Computed values

Compound  Symmetry  System  Functional  Result
orthorhombic ordered Sc0.2In0.6Al0.2N  Imm2  (001) in-plane biaxial strain of +3%  DFT-HSE06  calculated smallest direct gap 1.619 eV; energy relative to the unstrained cell 10.73 meV/atom; mean in-plane stress, positive in tension 3.906 GPa
monoclinic BiF5Ni  C2/c  udud magnetic order  DFT-PBEsol  largest spin moment on one atom 1.625 μB; energy relative to the parallel start -42.05 meV per Ni atom
orthorhombic Co2Fe5Ni  Cmm2  +1% axial strain in the [100] direction  SOGGA  magnetic moment 2.01 μB/atom
tetragonal AgIn4  I41/a  -  PET-OMat-S (machine-learned potential)  bulk modulus 37 GPa